First-principles data

Ca4Pt3Ag (R-3m), (10-10) surface, 7.1 Å film by HSE06 -> workfunction 3.02 eV
MgTiIrAl intermetallic (F-43m), (110) surface plane, t_film = 4.4 Å by PBEsol -> workfunction 4.13 eV
ZrNiGe (Pnma), (100) surface, 9.8 Å film by LDA -> workfunction 4.63 eV
SrMgPd2 intermetallic (R-3m), (11-20) surface plane, t_film = 9.0 Å by BLYP -> workfunction 3.19 eV
potassium platinum fluoride KPtF6, (11-20)-oriented slab, about 7 Å thick, with nitrogen in place of the outermost fluorine by PBEsol -> workfunction 6.91 eV
Cl3 I1 N1 V1, substitutional S on the Cl site (site 3 of 3) in a sheet, 16.7% S doping by r2SCAN (remark: doubtful) -> workfunction 6.71 eV
Mn1 Sb1 Te1 (P3m1), 2D sheet, 3 ML by rev-vdW-DF2+SOC (remark: doubtful) -> workfunction 4.98 eV
Ca3Pd4Bi2 intermetallic (C2/m), (001) surface plane, t_film = 8.9 Å by r2SCAN+SOC -> workfunction 2.66 eV
Y2NO (R-3m), (10-10) surface, 9.8 Å film by HISS -> workfunction 3.33 eV
lanthanum bismuth telluride La3Bi2Te (P-3m1), (11-20) surface plane, t_film = 9.2 Å by r2SCAN+rVV10 -> workfunction 3.23 eV
Ta4PtNi intermetallic, (101)-oriented slab, ~8 Å thick by HSE06 -> workfunction 4.42 eV
HfZr2Zn3 intermetallic (P4/mmm), (110) surface plane, t_film = 9.3 Å by AM05 -> workfunction 3.38 eV
AlB2-type TaB2 (P6/mmm), (10-11) surface plane, t_film = 8.3 Å by HISS -> workfunction 4.31 eV [measured: TaB2 (P6/mmm): work function 4.09 eV (298 K)]
indium gold antimonide InAu2Sb (P-6m2), (11-20) surface plane, t_film = 4.3 Å by r2SCAN -> workfunction 4.44 eV
Ni2Ga2Al intermetallic, (11-20)-oriented slab, ca. 8 Å thick, in the ordered crystal's own setting, outermost Al sites occupied by Si by HSE06 -> workfunction 4.90 eV
Zr2CoNi (P21/m), (100) surface, 9.8 Å film by rVV10 -> workfunction 3.91 eV
MgHfZn intermetallic, (100)-oriented slab, about 8 Å thick, with cadmium in place of the outermost magnesium by HSE06 (remark: doubtful: this k-mesh is coarse for a metal) -> workfunction 3.64 eV
barium titanium hydride BaTiH4 (R-3m), (11-20) surface plane, t_film = 8.6 Å by r2SCAN -> workfunction 1.57 eV
Ag5Cu intermetallic (P4/mmm), (110) surface plane, t_film = 8.1 Å by SOGGA -> workfunction 4.33 eV
VGa3 intermetallic (I4/mmm), (100) surface plane, t_film = 9.2 Å by HSE06 -> workfunction 4.51 eV
Ti3Pt5 intermetallic (P4/mmm), (110) surface plane, t_film = 7.0 Å by r2SCAN -> workfunction 4.59 eV
calcium rhodium gallium germanide Ca3RhGa3Ge2 (P-62m), (10-10) surface plane, t_film = 11.9 Å by PBEsol -> workfunction 3.01 eV
IrNi2 intermetallic (I4/mmm), (001) surface plane, t_film = 5.1 Å by r2SCAN -> workfunction 4.87 eV
iron germanide Fe2Ge, (110)-oriented slab, about 11 Å thick, with manganese in place of the outermost iron by r2SCAN (remark: doubtful) -> workfunction 4.11 eV
iridium cobalt silicide Ir3CoSi2 (Pmc21), (110) surface plane, t_film = 3.5 Å by HSEsol (remark: doubtful) -> workfunction 4.98 eV
IrSn2 intermetallic, (311)-oriented slab, about 8 Å thick, with gallium in place of the outermost tin by HSE06 -> workfunction 4.59 eV
CoAgAl2 intermetallic (I-4m2), (100) surface plane, t_film = 5.5 Å by HSE06 -> workfunction 4.48 eV
LaAu2Ag2 (I4/mmm), (100) surface, 6.0 Å film by EV93 -> workfunction 3.08 eV
Ca5Ag (P4/mmm), (110) surface, 5.3 Å film by LDA -> workfunction 1.89 eV
tungsten platinum germanide WPt2Ge3 (Pmc21), (010) surface plane, t_film = 9.3 Å by HSE06 -> workfunction 4.62 eV
Cu2 Ge1 Se2 Te1 (Imm2), (100) surface plane, t_film = 8.1 Å by PBEsol -> workfunction 5.01 eV
ZrTa2Al4 intermetallic (I4/mmm), (101) surface plane, t_film = 12.6 Å by vdW-DF-cx -> workfunction 4.38 eV